When RbCaAs (P4/nmm, no. 129) is calculated with G0W0 with the Wannier-Mott model (from r2SCAN), the lowest direct exciton energy (G0W0+BSE) is 2.55 eV. When lithium aluminum sulfate (P-4, no. 81) (gap: HSE06, wavelength: 589, thickness: 500) is calculated with an independent-particle absorption spectrum (r2SCAN, shifted to HSE06's gap), the calculated energy of the absorption threshold above the fundamental gap is 1.25 eV, the spread in the absorption edge across light polarizations is 0.02 eV, the abs. coeff. (589 nm) is 0.00 per μm, the photovoltaic efficiency limit for an absorber thickness of 500 nm is 0.0 %, the real refractive index (589 nm) is 1.48 and the double refraction for 589 nm light is 0.010.